| Formula | Space group | System | experimental value | Theory | Remark | Result |
|---|---|---|---|---|---|---|
| ordered CdSe0.6Te0.4 | #160 | - | - | Stillinger-Weber (force field) | - | volume 30.1 Å³/atom |
| ordered In0.4Sc0.6N | #160 | with the lattice vectors of Ga2Sc3N5 | - | GGA-PBEsol | without LO-TO splitting | top optical phonon 764 cm-1 |
| In2Al2P3Sb | R3m | +2% biaxial strain in the (11-20) plane, other dimensions held | - | PET-OMat-S (machine-learned potential) | - | lowest optical phonon at the zone centre (negative if imaginary) 42.37 cm⁻¹ |
| Sc3C2 | #166 | - | - | r²SCAN | doubtful | Drude plasma energy (along c) 0.200 eV; resistivity times mean free path, ρλ (along c) 3712 10⁻¹⁶ Ω m² |
| BaNi2SbAs | I4mm | - | - | GGA-PBEsol | - | density of states within about 0.2 eV of the Fermi level 0.717 states/eV per atom |
| Ca2Tl3Al | #8 | - | - | MACE-MPA-0 (machine-learned potential) | - | bulk modulus 33 GPa |
| K3ScNb2O8 | P-3m1 | - | - | AM05 | - | mean electron mass 1.02 m_e |
| Si2Se3S | C2 | - | - | r²SCAN | - | hole mass (harmonic mean over directions) 1.018 m_e; shear modulus (Hill average) 18.38 GPa; Young's modulus (Hill average) 44.58 GPa; highest zone-centre vibration of the computed cell 503.1 cm⁻¹; energy of mixing from SiS2 and SiSe2 in the I-42d structure 5.441 meV/atom; Poisson's ratio (Hill average) 0.213 |
| Ti4AlN2S | #187 | - | - | MACE-MPA-0 (machine-learned potential) | - | bulk modulus 168 GPa |
| Co8N | #225 | [001]–[110] shear strain: +3% | - | HSE | - | theoretical band gap 0.00 eV |
| Ti2AgH2 | I4/mmm | - | - | DFT-LDA | - | energy of formation -0.39 eV/atom |
| Cr7Ge | #200 | (001) in-plane biaxial strain of +0.5% | - | HISS | - | density of states within about 0.2 eV of the Fermi level 0.467 states/eV per atom; energy relative to the unstrained cell 1.158 meV/atom; mean in-plane stress, positive in tension 3.256 GPa |
| GaB3Sb2As2 | #8 | - | - | r²SCAN | - | density 5.702 g/cm³; mean distance to the nearest neighbour 2.193 Å; lattice constant a 12.22 Å; lattice constant b 3.679 Å; lattice constant c 6.514 Å; β of the conventional cell 99.80 ° |
| SrHfO3 | #63 | (010) in-plane biaxial strain of +1.5% | unstrained SrHfO3 (Pnma): static permittivity 19 (approximate value) | GGA-PBEsol | - | static permittivity 54.6 |
| Ir2C | #58 | - | - | PBEsol+SOC | - | density of states within about 0.2 eV of the Fermi level 0.529 states/eV per atom |
| V6Pd2CuAu | #38 | - | - | GGA-PBEsol | doubtful: it relaxed to a cell whose proportions differ from the given one's by over 8% | energy of formation -0.13 eV/atom |
| InAl4Sb4As | #8 | - | - | r²SCAN-L | - | volume 28.9 Å³/atom |
| MoNi2 | #191 | - | - | rMS-RPBEl | - | theoretical band gap 0.00 eV |
| LiVSe3 | #8 | - | - | GGA-PBEsol | - | lowest optical phonon at the zone centre (negative if imaginary) 61.94 cm⁻¹ |
| InB3N4 | #215 | (111) in-plane biaxial strain of +1% | - | GGA-PBEsol | - | theoretical smallest direct gap 3.296 eV |
| TlSbF6 | #12 | (001) in-plane biaxial strain of +1% | - | sX-LDA | - | theoretical band gap 4.85 eV |
| Zr2Ru3PdSi3 | #38 | - | - | HSE | - | theoretical band gap 0.00 eV |
| LaAuIn2Si | #44 | - | - | DFT-LDA | doubtful: it includes the strain energy of another functional's geometry | energy of formation -0.44 eV/atom |
| CsRbTl2Hg2S4 | #3 | (001) in-plane biaxial strain of +0.5% | - | HSE | - | theoretical smallest direct gap 2.247 eV |